Q: What does rVV10 give for Ti2ZrMoSe3S5 (space group Cm)?
A: The DOS within ~0.4 eV of E_F is 0.443 states/eV per atom, the spin polarisation in the vicinity of the Fermi level is 28.90 %, the maximum local spin moment is 1.112 μB and the E_mix (ref. Ti₂ZrMoSe₈ and Ti₂ZrMoS₈, both C2/m) is -0.122 meV per atom.

Q: What does DFT (LDA) give for the (112̄0) surface of AsGaInN (space group R3m) (5.6 Å film)?
A: The conduction band minimum below the vacuum level is 4.8 eV.